DFT results

When Ni substituting for Cu in YCuOSe (space group P4/nmm) (1 in 8) is calculated with r2SCAN+rVV10, the total magnetic moment per cell is 1 μB and the max. atomic spin moment ms is 0.722 μB.

When W on the U site (W_U) in Ba2UCoO6 (space group Fm-3m, no. 225) (1 out of 4) is calculated with HSE06, the total magnetic moment per cell is 12 μB and the max. atomic spin moment ms is 2.658 μB.

We ran rVV10 on a neutral H monovacancy (V_H) (site 1 of 3) in Be2H3BO5 (space group P1, no. 1) (supercell size: 33 atoms) and found that its total magnetic moment per cell is 1 μB.

We ran PBEsol on neutral antisite Ni on the Cu sublattice (Ni_Cu) in CoNiCuSi (space group F-43m, no. 216) (supercell size: 32 atoms) (remark: doubtful) and found that its total magnetic moment per cell is 0.000 μB.

When S on the Cl site (S_Cl) in K4HClBr2 (space group P2/m, no. 10) (1 out of 4) is calculated with rMS-RPBEl, the total magnetic moment per cell is 1 μB.

When a neutral Rb interstitial in RbHS (space group R3m) (36-atom cell) is calculated with r2SCAN (remark: doubtful), the total magnetic moment per cell is 0.999 μB.

We ran r2SCAN on a neutral V vacancy in a sheet of MgV2O2F8 (26-atom cell) and found that its total magnetic moment per cell is 1 μB and its max. atomic spin moment ms is 0.499 μB.

When Zn substituting for Ga in Na3GaI4 (space group I4/mmm) (1 in 4) is calculated with PBEsol (remark: doubtful), the total magnetic moment per cell is 0.111 μB and the max. atomic spin moment ms is 0.049 μB.